Simulation summary

Crystal	Space group	Functional	Elastic Debye temperature [K]
ordered In₀.₂₅Ga₀.₂₅Al₀.₅P	P-4m2	DFT-PBE	418.9